Simulation summary

PBEsol predicts that ordered W0.5Mo0.5N (P-3m1, No. 164) (ε_biax = +1.6% in the (0001) plane) has a density of states N(E) averaged over approximately EF ± 0.2 eV of 0.436 states/eV per atom, a Fermi velocity averaged over the Fermi surface of 7.272 10⁵ m/s, a strain energy Es of 10.86 meV/atom and a mean in-plane stress (negative in compression) of 10.84 GPa.